Relaxed structures from a DFT study of In at the coincidence interface of Ru(0001) with Al-terminated α-Al2O3(0001)

They can include metastable forms and reference structures, such as a clean host or a free molecule. Learned potentials proposed many of the starting structures, and made any amorphous part.

A periodic cell (Al32InO48Ru83), relaxed in r2SCAN with the first 28 atoms held:
164
Lattice="8.113 4.684 0 -8.113 4.684 0 0 0 24.559" pbc="T T T"
O 1.325 0.843 20.121
O 0.068 3.117 20.121
O 2.665 3.068 20.121
O -2.732 3.185 20.121
O 5.381 3.185 20.121
O -1.391 5.41 20.121
O 6.722 5.41 20.121
O -3.988 5.459 20.121
O 1.325 5.527 20.121
O 4.125 5.459 20.121
O 0.068 7.801 20.121
O 2.665 7.752 20.121
Al -1.352 2.343 20.735
Al -5.408 4.685 20.735
Al 2.705 4.685 20.735
Al -1.352 7.027 20.735
Ru 0.008 1.559 23.191
Ru 2.704 1.57 23.191
Ru -4.048 3.901 23.191
Ru -1.353 3.912 23.191
Ru 1.346 3.899 23.191
Ru 4.064 3.901 23.191
Ru 6.76 3.912 23.191
Ru -2.71 6.241 23.191
Ru 0.008 6.243 23.191
Ru 5.403 6.241 23.191
Ru 2.704 6.254 23.191
Ru 1.346 8.583 23.191
Ru -4.056 2.342 0.69
Ru -1.353 2.342 0.66
Ru 1.353 2.344 0.69
Ru 4.057 2.342 0.691
Ru -5.409 4.683 0.66
Ru -2.706 4.685 0.695
Ru 0.002 4.683 0.687
Ru 2.703 4.683 0.654
Ru 5.41 4.684 0.697
Ru -1.353 7.027 0.659
Ru 1.353 7.026 0.697
Ru 0 9.367 0.69
Ru -0.001 1.56 2.801
Ru 2.703 1.562 2.803
Ru -4.058 3.901 2.807
Ru -1.353 3.901 2.8
Ru 1.35 3.9 2.821
Ru 4.053 3.9 2.803
Ru 6.759 3.902 2.807
Ru -2.709 6.245 2.807
Ru 0 6.243 2.8
Ru 2.702 6.244 2.802
Ru 5.407 6.244 2.807
Ru 1.35 8.584 2.807
Ru -1.352 2.342 4.949
Ru 1.351 2.339 4.946
Ru -5.41 4.68 4.94
Ru -2.708 4.683 4.941
Ru -0.002 4.683 4.938
Ru 2.703 4.683 4.94
Ru 5.41 4.683 4.946
Ru -1.355 7.025 4.935
Ru 4.056 7.024 4.938
Ru -0.001 9.365 4.938
Ru 4.055 2.341 4.953
Ru 1.351 7.022 4.956
Ru -2.704 1.564 7.083
Ru -0.013 1.552 7.068
Ru -4.054 3.9 7.073
Ru -1.359 3.9 7.065
Ru 1.343 3.905 7.078
Ru 4.062 3.895 7.063
Ru -5.402 6.238 7.062
Ru -2.708 6.242 7.092
Ru -0.005 6.246 7.063
Ru 2.702 6.253 7.068
Ru -1.352 8.581 7.073
Ru 1.347 8.58 7.083
Ru 1.353 2.343 9.138
Ru 2.7 4.678 9.14
Ru -4.049 2.346 9.21
Ru 4.047 2.344 9.224
Ru -1.35 2.357 9.22
Ru -5.409 4.67 9.189
Ru -2.706 4.676 9.21
Ru -0.007 4.685 9.169
Ru 5.418 4.687 9.188
Ru -1.349 7.026 9.212
Ru 1.336 7.011 9.218
Ru -0.004 9.354 9.209
Ru -0.02 1.583 11.247
Ru 6.691 3.876 11.246
Ru -4.064 3.971 11.245
Ru 2.664 6.247 11.249
Ru -1.412 3.893 11.301
Ru 4.098 3.964 11.254
Ru -5.449 6.18 11.251
Ru -2.654 6.207 11.252
Ru 5.469 6.206 11.255
Ru -0.017 6.293 11.301
Ru 1.409 8.54 11.255
In 1.348 3.895 11.532
Al 4.052 2.344 13.2
Al 8.108 4.682 13.209
Al 4.053 7.021 13.208
O 2.589 1.535 13.61
O 0.04 1.666 13.612
O -1.427 3.884 13.568
O 6.636 3.892 13.611
O -4.037 4.013 13.595
O 4.093 4.01 13.628
O 5.477 6.143 13.603
O -2.633 6.158 13.597
O 2.591 6.214 13.614
O 0.022 6.317 13.569
O 1.435 8.507 13.594
O 1.391 3.839 13.71
Al -0.029 4.7 14.309
Al -1.372 2.327 14.53
Al -1.36 7.047 14.529
Al -5.411 4.685 14.573
Al 2.727 4.683 14.584
Al 1.384 2.325 14.827
Al -2.746 4.658 14.773
Al 5.408 4.681 14.845
Al 1.346 7.066 14.783
O -1.265 5.463 15.624
O -2.625 3.06 15.746
O -0.072 3.184 15.671
O 1.305 5.403 15.662
O -1.343 0.908 15.765
O -5.418 3.219 15.751
O 2.717 3.232 15.796
O -6.675 5.418 15.761
O -4.137 5.411 15.75
O 3.944 5.411 15.781
O -2.597 7.726 15.77
O -0.103 7.762 15.753
Al 0.009 0.018 16.695
Al -4.042 7.001 16.699
Al 4.034 7.031 16.694
Al 0 4.688 16.842
Al -1.4 2.324 17.191
Al 2.757 4.646 17.224
Al -5.411 4.683 17.191
Al -1.347 7.092 17.202
O 0.022 1.483 17.93
O -2.78 6.264 17.929
O 2.763 6.304 17.936
O 2.801 1.632 17.957
O -4.041 3.787 17.951
O 4.112 3.771 17.969
O -1.269 3.962 17.957
O 1.26 3.953 17.965
O 6.851 4.013 17.96
O -0.001 6.148 17.957
O 5.276 6.276 17.958
O 1.24 8.631 17.953
Al 1.355 2.337 19.034
Al -2.708 4.684 19.032
Al 5.411 4.687 19.047
Al 1.354 7.032 19.033
Al 0.002 0.003 19.285
Al -4.057 2.343 19.284
Al 0 4.685 19.339
Al -4.054 7.025 19.288

A periodic cell (Al32InO48Ru83), relaxed in r2SCAN with the first 28 atoms held:
164
Lattice="8.113 4.684 0 -8.113 4.684 0 0 0 24.559" pbc="T T T"
O 1.325 0.843 20.121
O 0.068 3.117 20.121
O 2.665 3.068 20.121
O -2.732 3.185 20.121
O 5.381 3.185 20.121
O -1.391 5.41 20.121
O 6.722 5.41 20.121
O -3.988 5.459 20.121
O 1.325 5.527 20.121
O 4.125 5.459 20.121
O 0.068 7.801 20.121
O 2.665 7.752 20.121
Al -1.352 2.343 20.735
Al -5.408 4.685 20.735
Al 2.705 4.685 20.735
Al -1.352 7.027 20.735
Ru 0.008 1.559 23.191
Ru 2.704 1.57 23.191
Ru -4.048 3.901 23.191
Ru -1.353 3.912 23.191
Ru 1.346 3.899 23.191
Ru 4.064 3.901 23.191
Ru 6.76 3.912 23.191
Ru -2.71 6.241 23.191
Ru 0.008 6.243 23.191
Ru 5.403 6.241 23.191
Ru 2.704 6.254 23.191
Ru 1.346 8.583 23.191
Ru 0.001 0.001 0.7
Ru -4.054 2.342 0.69
Ru -1.351 2.342 0.657
Ru 1.353 2.342 0.692
Ru 4.056 2.342 0.689
Ru -5.409 4.686 0.657
Ru -2.703 4.685 0.701
Ru 0.001 4.687 0.69
Ru 2.705 4.685 0.665
Ru 5.41 4.685 0.693
Ru -1.351 7.027 0.657
Ru 1.353 7.028 0.692
Ru 0.001 1.563 2.816
Ru 2.702 1.563 2.817
Ru -4.057 3.902 2.81
Ru -1.351 3.905 2.81
Ru 1.349 3.904 2.809
Ru 4.057 3.901 2.809
Ru 6.758 3.905 2.816
Ru -2.707 6.246 2.809
Ru 0.001 6.248 2.818
Ru 2.705 6.249 2.809
Ru 5.409 6.244 2.817
Ru 1.352 8.586 2.816
Ru -4.055 2.342 4.948
Ru 4.054 2.341 4.947
Ru -1.357 2.35 4.941
Ru 1.357 2.352 4.947
Ru -5.4 4.685 4.941
Ru -2.704 4.685 4.949
Ru 0 4.687 4.947
Ru 2.704 4.685 4.944
Ru 5.398 4.685 4.946
Ru -1.357 7.019 4.941
Ru 1.357 7.019 4.946
Ru 0 0.001 4.968
Ru 0 1.578 7.036
Ru -6.748 3.895 7.036
Ru 6.745 3.896 7.036
Ru -2.708 1.564 7.089
Ru 2.706 1.564 7.089
Ru -4.053 3.896 7.085
Ru -1.349 3.912 7.085
Ru 1.347 3.913 7.085
Ru 4.05 3.895 7.085
Ru -2.715 6.246 7.085
Ru 0 6.242 7.089
Ru 2.713 6.246 7.086
Ru -4.054 2.342 9.246
Ru 4.054 2.342 9.246
Ru -1.38 2.383 9.234
Ru 1.382 2.384 9.232
Ru -5.359 4.691 9.233
Ru -2.704 4.686 9.229
Ru 0 4.688 9.246
Ru 2.705 4.686 9.231
Ru 5.36 4.69 9.232
Ru -1.372 6.982 9.233
Ru 1.373 6.983 9.233
In 0 0.001 9.316
Ru 2.627 1.522 11.29
Ru -1.404 3.888 11.288
Ru 1.401 3.883 11.287
Ru -4.044 3.957 11.287
Ru 4.052 3.958 11.288
Ru -2.664 6.21 11.287
Ru 2.661 6.216 11.289
Ru 5.481 6.2 11.29
Ru 0.004 6.333 11.29
Ru 0.004 1.747 11.377
Ru 6.599 3.815 11.376
Ru 1.511 8.494 11.377
Al 0 0.001 13.212
Al -4.052 2.341 13.292
Al 4.053 2.341 13.292
Al 0 4.689 13.292
O 2.574 1.524 13.593
O 0.036 1.677 13.622
O 1.444 3.813 13.603
O -1.476 3.87 13.602
O 6.644 3.877 13.622
O -4.024 4.03 13.602
O 4.09 4.029 13.602
O -2.612 6.156 13.602
O 2.581 6.213 13.602
O 5.508 6.152 13.593
O 0.032 6.379 13.594
O 1.434 8.501 13.622
Al -1.351 2.341 14.588
Al -5.411 4.685 14.588
Al 2.705 4.685 14.584
Al -1.351 7.029 14.588
Al -2.704 4.685 14.847
Al 1.35 2.34 14.854
Al 5.413 4.684 14.853
Al 1.351 7.031 14.854
O -1.346 0.883 15.765
O -2.629 3.066 15.75
O -0.089 3.086 15.757
O -5.396 3.22 15.757
O 2.716 3.219 15.752
O -6.675 5.41 15.765
O -4.144 5.429 15.75
O 1.429 5.408 15.752
O 3.969 5.428 15.752
O -1.339 5.56 15.75
O -2.627 7.749 15.757
O -0.091 7.762 15.765
Al 0 0.001 16.701
Al -4.056 2.344 16.704
Al 4.058 2.342 16.704
Al 0 4.684 16.704
Al -1.351 2.34 17.196
Al -5.411 4.686 17.196
Al 2.705 4.685 17.195
Al -1.349 7.029 17.196
O 0.023 1.452 17.957
O 2.792 1.637 17.957
O -4.035 3.795 17.955
O 4.079 3.795 17.955
O 1.247 3.94 17.955
O -1.268 3.977 17.955
O 6.846 3.979 17.957
O 0.022 6.134 17.957
O -2.809 6.282 17.955
O 2.789 6.32 17.955
O 5.301 6.284 17.957
O 1.246 8.624 17.957
Al 1.353 2.343 19.023
Al -2.704 4.685 19.022
Al 5.409 4.685 19.023
Al 1.353 7.027 19.023
Al 0.001 0.001 19.278
Al -4.056 2.343 19.279
Al 4.057 2.343 19.279
Al 0.001 4.684 19.279

A periodic cell (Al32InO48Ru83), relaxed in r2SCAN with the first 28 atoms held:
164
Lattice="8.113 4.684 0 -8.113 4.684 0 0 0 24.559" pbc="T T T"
O 1.325 0.843 20.121
O 0.068 3.117 20.121
O 2.665 3.068 20.121
O -2.732 3.185 20.121
O 5.381 3.185 20.121
O -1.391 5.41 20.121
O 6.722 5.41 20.121
O -3.988 5.459 20.121
O 1.325 5.527 20.121
O 4.125 5.459 20.121
O 0.068 7.801 20.121
O 2.665 7.752 20.121
Al -1.352 2.343 20.735
Al -5.408 4.685 20.735
Al 2.705 4.685 20.735
Al -1.352 7.027 20.735
Ru 0.008 1.559 23.191
Ru 2.704 1.57 23.191
Ru -4.048 3.901 23.191
Ru -1.353 3.912 23.191
Ru 1.346 3.899 23.191
Ru 4.064 3.901 23.191
Ru 6.76 3.912 23.191
Ru -2.71 6.241 23.191
Ru 0.008 6.243 23.191
Ru 5.403 6.241 23.191
Ru 2.704 6.254 23.191
Ru 1.346 8.583 23.191
Ru 0.002 0.001 0.686
Ru -4.055 2.343 0.692
Ru -1.351 2.344 0.656
Ru 1.354 2.343 0.704
Ru 4.057 2.344 0.686
Ru -5.409 4.686 0.656
Ru -2.701 4.684 0.694
Ru 0.001 4.685 0.685
Ru 2.705 4.684 0.656
Ru 5.408 4.684 0.693
Ru -1.351 7.027 0.663
Ru 1.353 7.029 0.694
Ru -0.001 1.559 2.813
Ru 2.707 1.562 2.813
Ru -6.763 3.905 2.814
Ru -4.055 3.903 2.807
Ru -1.35 3.905 2.814
Ru 1.35 3.906 2.813
Ru 4.056 3.902 2.814
Ru 6.759 3.906 2.806
Ru -2.706 6.244 2.806
Ru 0.002 6.246 2.807
Ru 2.703 6.248 2.807
Ru 5.407 6.245 2.807
Ru -4.056 2.342 4.941
Ru -1.365 2.346 4.936
Ru -5.405 4.674 4.936
Ru -0.008 4.694 4.936
Ru 2.713 4.694 4.937
Ru -4.044 7.03 4.936
Ru -1.352 7.027 4.942
Ru -0.004 9.356 4.936
Ru 1.352 2.343 4.967
Ru -2.703 4.685 4.952
Ru 5.408 4.685 4.951
Ru 1.353 7.028 4.952
Ru -0.026 1.543 7.017
Ru 1.349 3.935 7.017
Ru -5.381 6.233 7.017
Ru -6.763 3.904 7.088
Ru -4.053 3.901 7.085
Ru -1.351 3.907 7.088
Ru 4.058 3.902 7.089
Ru 6.757 3.903 7.084
Ru -2.703 6.244 7.084
Ru 0 6.248 7.084
Ru 5.403 6.243 7.085
Ru 2.703 6.251 7.085
Ru -4.057 2.343 9.248
In 1.352 2.343 9.219
Ru -1.398 2.353 9.23
Ru -5.393 4.642 9.231
Ru -2.707 4.688 9.228
Ru -0.032 4.718 9.248
Ru 2.736 4.721 9.23
Ru 5.413 4.688 9.229
Ru -4.011 7.039 9.248
Ru -1.352 7.027 9.239
Ru 1.353 7.023 9.228
Ru -0.012 9.323 9.248
Ru -6.707 3.873 11.286
Ru -1.407 3.873 11.286
Ru 6.703 3.883 11.289
Ru -4.051 3.981 11.289
Ru 4.057 3.967 11.285
Ru -2.657 6.206 11.287
Ru 2.637 6.213 11.29
Ru 5.472 6.205 11.289
Ru 0.012 6.307 11.287
Ru -0.058 1.575 11.358
Ru 1.393 3.949 11.358
Ru -5.39 6.19 11.358
Al -0.002 0.005 13.309
Al -4.056 2.343 13.283
Al 0.006 4.686 13.309
Al -4.058 7.022 13.309
O 2.574 1.535 13.635
O 0.042 1.69 13.635
O 1.443 3.804 13.635
O -1.477 3.868 13.594
O 6.633 3.868 13.601
O -4.023 4.029 13.607
O 4.088 4.031 13.595
O -2.608 6.153 13.602
O 2.581 6.212 13.607
O 5.501 6.156 13.607
O 0.034 6.376 13.601
O 1.447 8.498 13.595
Al -1.352 2.344 14.59
Al -5.409 4.684 14.59
Al 2.707 4.685 14.59
Al -1.351 7.027 14.584
Al -2.705 4.684 14.849
Al 5.409 4.687 14.849
Al 1.354 7.026 14.849
Al 1.353 2.343 14.866
O -1.343 0.876 15.759
O -2.626 3.068 15.756
O -0.093 3.086 15.767
O -5.398 3.219 15.756
O 2.72 3.224 15.768
O -6.681 5.403 15.768
O -4.143 5.426 15.759
O 1.431 5.41 15.759
O 3.97 5.426 15.756
O -1.338 5.561 15.752
O -2.628 7.749 15.752
O -0.088 7.771 15.752
Al -0.001 0 16.708
Al -4.056 2.343 16.704
Al 0.001 4.687 16.708
Al -4.054 7.026 16.708
Al -1.35 2.345 17.198
Al -5.41 4.685 17.198
Al 2.706 4.683 17.198
Al -1.352 7.027 17.195
O 0.022 1.452 17.959
O 2.79 1.636 17.959
O -4.035 3.794 17.956
O 4.081 3.794 17.959
O 1.246 3.941 17.959
O -1.268 3.98 17.959
O 6.845 3.977 17.956
O 0.022 6.137 17.956
O -2.809 6.283 17.956
O 2.79 6.319 17.956
O 5.303 6.284 17.956
O 1.246 8.623 17.959
Al 1.353 2.343 19.024
Al -2.704 4.685 19.023
Al 5.41 4.685 19.023
Al 1.353 7.027 19.023
Al 0.001 0.001 19.281
Al -4.056 2.343 19.279
Al 4.057 2.343 19.281
Al 0.001 4.685 19.281

A periodic cell (Al32InO48Ru83), relaxed in r2SCAN with the first 28 atoms held:
164
Lattice="8.113 4.684 0 -8.113 4.684 0 0 0 24.559" pbc="T T T"
O 1.325 0.843 20.121
O 0.068 3.117 20.121
O 2.665 3.068 20.121
O -2.732 3.185 20.121
O 5.381 3.185 20.121
O -1.391 5.41 20.121
O 6.722 5.41 20.121
O -3.988 5.459 20.121
O 1.325 5.527 20.121
O 4.125 5.459 20.121
O 0.068 7.801 20.121
O 2.665 7.752 20.121
Al -1.352 2.343 20.735
Al -5.408 4.685 20.735
Al 2.705 4.685 20.735
Al -1.352 7.027 20.735
Ru 0.008 1.559 23.191
Ru 2.704 1.57 23.191
Ru -4.048 3.901 23.191
Ru -1.353 3.912 23.191
Ru 1.346 3.899 23.191
Ru 4.064 3.901 23.191
Ru 6.76 3.912 23.191
Ru -2.71 6.241 23.191
Ru 0.008 6.243 23.191
Ru 5.403 6.241 23.191
Ru 2.704 6.254 23.191
Ru 1.346 8.583 23.191
Ru 0.001 0.001 0.686
Ru -4.056 2.344 0.686
Ru -1.351 2.343 0.664
Ru 1.353 2.344 0.691
Ru 4.058 2.343 0.692
Ru -5.406 4.684 0.659
Ru -2.703 4.684 0.691
Ru 0.001 4.685 0.686
Ru 2.704 4.684 0.659
Ru 5.411 4.685 0.691
Ru -1.352 7.029 0.659
Ru 1.353 7.027 0.698
Ru 0.002 1.559 2.812
Ru 2.704 1.562 2.806
Ru -6.761 3.903 2.807
Ru -4.054 3.902 2.815
Ru -1.352 3.907 2.812
Ru 1.349 3.902 2.814
Ru 4.056 3.903 2.806
Ru 6.76 3.907 2.815
Ru -2.705 6.246 2.807
Ru -0.001 6.245 2.807
Ru 2.704 6.246 2.807
Ru 5.405 6.244 2.813
Ru 1.365 2.345 4.942
Ru 4.056 2.342 4.941
Ru -5.407 4.684 4.946
Ru -2.712 4.694 4.941
Ru 0.008 4.694 4.936
Ru 2.703 4.684 4.945
Ru 5.404 4.672 4.941
Ru -1.352 7.028 4.946
Ru 1.352 7.026 4.947
Ru 4.044 7.028 4.936
Ru 0.005 9.357 4.936
Ru -1.353 2.342 4.962
Ru 0.024 1.544 7.018
Ru -1.35 3.933 7.018
Ru 5.38 6.232 7.018
Ru -6.759 3.902 7.084
Ru -4.058 3.901 7.087
Ru 1.351 3.906 7.088
Ru 4.05 3.901 7.084
Ru -5.405 6.242 7.084
Ru -0.001 6.248 7.083
Ru 2.701 6.243 7.083
Ru -2.705 6.251 7.085
Ru -1.35 8.588 7.087
In -1.352 2.342 9.226
Ru 4.056 2.342 9.247
Ru 1.4 2.352 9.227
Ru 5.393 4.639 9.227
Ru -5.412 4.686 9.229
Ru -2.735 4.72 9.228
Ru 0.033 4.719 9.247
Ru 2.708 4.687 9.23
Ru -1.351 7.023 9.229
Ru 1.352 7.027 9.237
Ru 4.009 7.038 9.247
Ru 0.013 9.323 9.248
Ru 2.639 1.525 11.289
Ru -6.706 3.877 11.287
Ru 1.4 3.866 11.284
Ru 6.703 3.881 11.286
Ru -4.047 3.965 11.285
Ru 4.058 3.979 11.288
Ru -2.639 6.207 11.288
Ru 2.653 6.213 11.288
Ru -0.004 6.307 11.287
Ru 0.072 1.571 11.358
Ru -1.395 3.961 11.358
Ru 5.382 6.179 11.357
Al 0.004 0.004 13.311
Al 4.057 2.343 13.28
Al -0.004 4.686 13.311
Al 4.058 7.023 13.31
O 2.58 1.53 13.608
O 0.03 1.691 13.633
O 1.446 3.812 13.594
O -1.478 3.866 13.633
O 6.634 3.869 13.594
O -4.023 4.032 13.594
O 4.092 4.028 13.608
O -2.614 6.154 13.608
O 2.576 6.21 13.602
O 5.506 6.156 13.633
O 0.034 6.376 13.603
O 1.448 8.495 13.602
Al -1.352 2.343 14.604
Al -5.406 4.686 14.583
Al 2.704 4.683 14.583
Al -1.353 7.028 14.583
Al 1.353 7.027 14.848
Al 1.353 2.342 14.855
Al -2.703 4.686 14.855
Al 5.408 4.685 14.855
O -1.342 0.875 15.768
O -2.628 3.068 15.768
O -0.085 3.085 15.768
O -5.394 3.217 15.751
O 2.714 3.221 15.757
O -6.68 5.405 15.759
O -4.145 5.425 15.757
O 1.427 5.406 15.751
O 3.964 5.426 15.759
O -1.339 5.566 15.759
O -2.624 7.751 15.757
O -0.088 7.773 15.751
Al 0.001 0 16.709
Al -4.057 2.342 16.709
Al 4.057 2.343 16.704
Al 0.001 4.686 16.709
Al -1.352 2.343 17.204
Al -5.408 4.686 17.195
Al 2.705 4.684 17.195
Al -1.352 7.027 17.195
O 0.023 1.451 17.96
O 2.79 1.636 17.956
O -4.036 3.794 17.958
O 4.079 3.794 17.956
O 1.248 3.942 17.958
O -1.267 3.979 17.96
O 6.847 3.976 17.958
O 0.022 6.137 17.956
O -2.811 6.282 17.956
O 2.788 6.319 17.956
O 5.302 6.282 17.96
O 1.248 8.623 17.956
Al 1.353 2.343 19.024
Al -2.704 4.685 19.024
Al 5.409 4.684 19.024
Al 1.353 7.027 19.023
Al 0.001 0.001 19.281
Al -4.056 2.343 19.281
Al 4.057 2.343 19.279
Al 0.001 4.685 19.281

A slab (Al32InO48Ru83), relaxed in r2SCAN with the first 28 atoms held:
164
Lattice="8.113 4.684 0 -8.113 4.684 0 0 0 35.43" pbc="T T F"
O 1.324 0.843 13.208
O 0.068 3.117 13.208
O 2.665 3.068 13.208
O -2.732 3.185 13.208
O 5.381 3.185 13.208
O -1.392 5.41 13.208
O 6.721 5.41 13.208
O -3.989 5.459 13.208
O 1.324 5.527 13.208
O 4.124 5.459 13.208
O 0.068 7.801 13.208
O 2.665 7.752 13.208
Al -1.352 2.343 13.822
Al -5.409 4.685 13.822
Al 2.704 4.685 13.822
Al -1.352 7.027 13.822
Ru 0.008 1.559 16.278
Ru 2.703 1.57 16.278
Ru -4.049 3.901 16.278
Ru -1.353 3.912 16.278
Ru 1.346 3.899 16.278
Ru 4.064 3.901 16.278
Ru 6.76 3.912 16.278
Ru -2.711 6.241 16.278
Ru 0.008 6.243 16.278
Ru 5.402 6.241 16.278
Ru 2.703 6.254 16.278
Ru 1.346 8.583 16.278
Al 0 0.001 6.501
Al -4.056 2.343 6.501
Al 4.057 2.343 6.501
Al 0 4.685 6.501
O 2.595 1.543 6.692
O 0.039 1.667 6.692
O 1.423 3.818 6.692
O -1.462 3.885 6.692
O 6.651 3.885 6.692
O -4.018 4.009 6.692
O 4.095 4.009 6.692
O -2.633 6.16 6.692
O 2.595 6.228 6.692
O 5.48 6.16 6.692
O 0.039 6.351 6.692
O 1.423 8.502 6.692
Al -1.352 2.343 7.596
Al -5.409 4.685 7.596
Al 2.704 4.685 7.596
Al -1.352 7.027 7.596
Al 1.352 2.343 7.854
Al -2.704 4.685 7.854
Al 5.409 4.685 7.854
Al 1.352 7.027 7.854
O -1.35 0.883 8.86
O -2.617 3.071 8.86
O -0.089 3.074 8.86
O -5.407 3.225 8.86
O 2.706 3.225 8.86
O -6.673 5.413 8.86
O -4.145 5.416 8.86
O 1.44 5.413 8.86
O 3.968 5.416 8.86
O -1.35 5.567 8.86
O -2.617 7.755 8.86
O -0.089 7.758 8.86
Al 0 0.001 9.742
Al -4.056 2.343 9.742
Al 4.057 2.343 9.742
Al 0 4.685 9.742
Al -1.352 2.343 10.195
Al -5.409 4.685 10.195
Al 2.704 4.685 10.195
Al -1.352 7.027 10.195
O 0.01 1.455 11.06
O 2.792 1.625 11.06
O -4.046 3.797 11.06
O 4.067 3.797 11.06
O 1.254 3.949 11.059
O -1.264 3.967 11.059
O 6.849 3.967 11.06
O 0.01 6.139 11.06
O -2.802 6.291 11.059
O 2.792 6.309 11.059
O 5.311 6.291 11.059
O 1.254 8.633 11.059
Al 1.352 2.343 12.045
Al -2.704 4.685 12.045
Al 5.409 4.685 12.045
Al 1.352 7.027 12.045
Al 0 0.001 12.316
Al -4.056 2.343 12.316
Al 4.057 2.343 12.316
Al 0 4.685 12.316
Ru 0.001 0 18.332
Ru -4.055 2.343 18.332
Ru -1.351 2.343 18.307
Ru 1.353 2.345 18.329
Ru 4.057 2.344 18.333
Ru -5.408 4.684 18.306
Ru -2.704 4.685 18.335
Ru 0.003 4.684 18.325
Ru 2.703 4.683 18.301
Ru 5.41 4.686 18.335
Ru -1.352 7.027 18.306
Ru 1.353 7.026 18.336
Ru -2.703 1.562 20.461
Ru 0 1.563 20.457
Ru 2.704 1.563 20.457
Ru -4.056 3.903 20.46
Ru -1.35 3.903 20.457
Ru 1.351 3.903 20.477
Ru 4.055 3.903 20.458
Ru 6.761 3.904 20.46
Ru -2.706 6.246 20.461
Ru 0.002 6.244 20.457
Ru 2.703 6.245 20.458
Ru 1.352 8.586 20.461
Ru 0.001 0 22.597
Ru -4.055 2.343 22.598
Ru -1.35 2.343 22.611
Ru 1.354 2.344 22.601
Ru 4.056 2.343 22.615
Ru -5.407 4.685 22.594
Ru -2.704 4.684 22.598
Ru 0.003 4.684 22.6
Ru 2.704 4.684 22.596
Ru 5.411 4.684 22.598
Ru -1.351 7.027 22.594
Ru 1.353 7.025 22.615
Ru -2.699 1.564 24.745
Ru 0.005 1.563 24.737
Ru 2.701 1.563 24.736
Ru -4.054 3.904 24.732
Ru -1.348 3.906 24.737
Ru 4.055 3.907 24.737
Ru 6.763 3.904 24.732
Ru -2.706 6.248 24.745
Ru 0 6.241 24.736
Ru 2.707 6.241 24.737
Ru 1.354 8.584 24.745
Ru 1.354 3.904 24.752
Ru -4.049 2.349 26.866
Ru -1.341 2.348 26.879
Ru 4.052 2.348 26.881
Ru 1.356 2.357 26.854
Ru -5.403 4.681 26.863
Ru -2.706 4.686 26.865
Ru 0.016 4.679 26.853
Ru 2.696 4.679 26.852
Ru 5.419 4.687 26.866
Ru -1.352 7.031 26.863
Ru 1.355 7.019 26.881
Ru 0.002 9.365 26.865
Ru -0.028 1.505 28.931
Ru -2.692 1.568 28.92
Ru -4.052 3.905 28.91
Ru -1.414 3.906 28.931
Ru 4.125 3.906 28.93
Ru -5.375 6.191 28.93
Ru -2.711 6.252 28.919
Ru -0.03 6.3 28.93
Ru 2.742 6.302 28.93
Ru -1.348 8.589 28.91
Ru 1.356 8.577 28.919
In 1.356 3.904 29.495
